Compound, Space group, System, Theory, Remark, Surface energy σ [J/m2]
SrRu2Ge2 (101) surface, #139, 4.0-Å-thick slab, DFT-PBEsol, -, 1.70
Hf2NiP (010) surface, #11, 3.6-Å-thick slab, MS0, doubtful: it includes the strain energy of another functional's geometry, 2.27
Y3FeAl3Sn2 (10-10) surface, #189, 6.2-Å-thick slab, DFT-HSE06, doubtful: it includes the strain energy of another functional's geometry, 1.20
Fe3Ni (0001) surface, #166, 6.5-Å-thick slab, MEAM (force field), -, 2.45
ordered W0.625Mo0.375 (110) surface, #123, 11.1-Å-thick slab, PET-OMat-S (machine-learned potential), -, 3.05
CaZnGe (11-20) surface, #194, 6.4-Å-thick slab, DFT-r2SCAN, -, 1.21
Ir4Ni5, I4/mmm, "(110) surface, 11.0 Å film", r2SCAN+rVV10, -, 3.14
CaSbO4 (110) surface, #2, 11.4-Å-thick slab, DFT (LDA), doubtful: it includes the strain energy of another functional's geometry, 0.86